DFT results

At the r2SCAN on r2SCAN+rVV10 geometries level, a Cl atom (in Cl5W; bonded to W, and to 2 Rh of the surface) of reacted WCl6 (split into Cl5W (on Rh) and Cl (on Rh)) on bare Rh(111) surface (adsorbate coverage of 1.01 per nm²) (remark: other products may be lower) shows a Bader atomic charge q(Cl) in the electronic ground state of -0.46 e, a Bader charge on Cl in the core-hole state, including the charge of the hole of -0.03 e and a core-hole-induced increase in the adsorbate's Bader electron count (overestimates CT) of 0.73. At the r2SCAN on r2SCAN+rVV10 geometries level, a Cl atom (bonded to Ti of the surface; accepting an H bond from O; one of 2 alike) of reacted Cl2 (split into 2 × Cl (on Ti)) on TiN(111), with a full layer of O in the places of the next N, and H on one O in three (coverage 1.08 per nm²) (remark: an idealized termination; other products may be lower) shows a Bader atomic charge q(Cl) in the electronic ground state of -0.61 e, a Bader charge on Cl in the core-hole state, including the charge of the hole of 0.03 e, a core-hole-induced increase in the adsorbate's Bader electron count (overestimates CT) of 0.43 and a spread of initial-state Cl 2p3/2 binding-energy shifts over like sites (maximum minus minimum) of 0.20 eV.